Calculated properties

HISS gives a (100) film of Ru2Co3 (t_film ≈ 11 Å, surface ∥ parent {211}_cubic, outermost Ru → Cu) a calculated band gap E_g of 0.00 eV.
r2SCAN meta-GGA gives a neutral Si vacancy (V(Si)) (site 3 of 5) in Si5C3 (P3m1, trigonal) (32-atom supercell, Si-rich conditions) a ΔE_f of -2.15 eV.
GGA-PBEsol predicts that YHfSb (P4/nmm, tetragonal) has an elastic modulus C33 of 172.8 GPa, an elastic modulus C44 of 46.42 GPa, an isotropic Poisson ratio (VRH) of 0.294, a v_L (polycrystal) of 4.143 km/s, a polycrystalline transverse sound velocity of 2.237 km/s and a Debye temperature (elastic) of 257.0 K.
r2SCAN meta-GGA predicts that the (110) facet of Co4ZnGa3 (P4/mmm, tetragonal) (6.0 Å thick film) has a calculated band gap E_g of 0.00 eV.
DFT-LDA gives Cu replacing Ni (Cu(Ni)) in MgNiSi (P4/nmm, tetragonal) (on 1 of 8 sublattice sites) a DOS near E_F (about ±0.4 eV) of 0.475 states/eV per atom.
GGA-PBEsol gives the (10-10) facet of Mn2Fe3Al4 (P-3m1, trigonal) (7.1 Å thick film) a DOS near E_F (about ±0.2 eV) of 0.844 states/eV per atom, a DOS spin polarization near E_F of -29.58 % and a largest atomic spin magnetic moment of 3.533 μB.
DFT-LDA gives a neutral Mg vacancy (V(Mg)) (next to 2 Cu and 10 Mg) in Mg14CuAl (P-6m2, hexagonal) (48-atom simulation cell, with respect to the elemental phases) (remark: doubtful: it includes the strain energy of another functional's geometry) a ΔE_f of 0.70 eV.
rev-vdW-DF2 predicts that a sheet of neptunyl fluoride (NpO2F2) (R-3m, rhombohedral) (N = 2 layers) has a largest atomic spin magnetic moment of 1.089 μB.
r2SCAN+D3(BJ) predicts that a sheet of tantalum diselenide (TaSe2) (Cmce, orthorhombic) (N = 3 layers) has a cleavage energy E_cl of 0.43 J/m2.
HSE06 hybrid DFT predicts that B replacing C (B(C)) (next to 3 Hf and 3 Zr) in Hf2Zr3C2N3 (R3m, rhombohedral) (on 1 of 8 sublattice sites) has a DOS near E_F (about ±0.4 eV) of 0.181 states/eV per atom.
HSE06 hybrid DFT predicts that the (100) facet of TaRuO4 (I4_1md, tetragonal) (10.2 Å thick film) has a net spin moment of 0.17 μB per atom.
MACE-MPA-0 (machine-learned potential) predicts that V3Cr4W (Im-3m, cubic) has a ΔH_f of -0.09 eV/atom.
r2SCAN meta-GGA gives a neutral Ba self-interstitial (Ba(i)) in BaSr15 (P4/mmm, tetragonal) (32-atom supercell, Sr-rich conditions) a ΔE_f of 1.65 eV.
GGA-PBEsol gives a neutral N vacancy (V(N)) (next to 2 Ta) in La2TaN3O (Immm, orthorhombic) (simulation box of 35 atoms) (remark: doubtful) a total magnetic moment per cell of 0.132 μB and a largest atomic spin magnetic moment of 0.004 μB.
GGA-PBEsol gives Bi substituting for Ba (site 2 of 2) in 9R-BaRuO3 (R-3m) (1 in 6) a substitution energy E_sub of 4.72 eV.
TM predicts that the (11-20) surface of Rb2LiRhH6 (P-3m1) (8.9 Å film) has a valence band maximum below the vacuum level of 4.30 eV.
PET-OMAD-S (machine-learned potential) predicts that Ca5Pd4Ag (P4/mmm, tetragonal) has a cell volume per atom of 21.5 Å^3/atom.
r2SCAN meta-GGA predicts that Ga4NP2As (P3m1) has a ΔH_f of -0.31 eV/atom.
HSE06 hybrid DFT predicts that the (010) facet of Ca2AgGaN (P2_1/m, monoclinic) (7.2 Å thick film) has a DOS near E_F (about ±0.2 eV) of 0.282 states/eV per atom.
GGA-PBEsol gives a neutral Al vacancy (V(Al)) (site 3 of 3) in In2Al5Sb7 (I-4m2, tetragonal) (28-atom simulation cell, with respect to the elemental phases) a ΔE_f of 2.36 eV.
MACE-MPA-0 (machine-learned potential) gives EuCuGa2 (Cmcm, orthorhombic) a ΔH_f of -0.43 eV/atom.
r2SCAN+SOC predicts that the (11-20) facet of MgYAlGe2 (P3m1, trigonal) (4.2 Å thick film) has an E_vac − E_CBM of 3.46 eV.
HSE06 hybrid DFT gives a neutral Cu vacancy in CuI3 (P-1) (32-atom cell) a DOS near E_F (about ±0.4 eV) of 0.417 states/eV per atom.
r2SCAN+D3(BJ) gives a neutral O vacancy (next to 1 Hf and 2 V) in V4HfTiO10 (Amm2) (48-atom cell) a total magnetic moment per cell of 24 μB and a largest atomic spin magnetic moment of 1.603 μB.